DFT results

With DFT-PBE, we obtain for the (110) zinc blende MgO surface (film thickness 6.5 Å) an average nearest-neighbor distance of 1.923 angstrom, a film thickness t from the outermost nuclear positions of 4.791 angstrom and a shortest interatomic contact of 1.885 angstrom. With DFT (r2SCAN), we obtain for triclinic Ta5NbC2N (P1) a volume of 13.6 Å³ per atom.